DFT results

Task: estimate the PBE result for a 2D sheet of InGaSe2 (remark: doubtful: it includes the strain energy of another functional's geometry).
Answer: ΔE_mix vs. isostructural 2D InSe and 2D GaSe 12.77 meV atom⁻¹

Q: What does PBEsol give for a 2D sheet of InGa5Se6 (remark: doubtful: the cell and its end members may not have kept one structure)?
A: The ΔE_mix vs. isostructural 2D InSe and 2D GaSe is 7.691 meV atom⁻¹.